the reaction Ti(CH3CH(CH3)O)4* → TiO(CH3CH(CH3)O)3* + CH3CHCH3* on N/Ti-terminated TiN(100) was studied in optB88-vdW//rev-vdW-DF2 (remark: the same calculation in rev-vdW-DF2 missed its lab check), where its activation energy from the adsorbed reactant equals 1.12 eV and its transition-state energy relative to the gas-phase reactant equals -3.25 eV.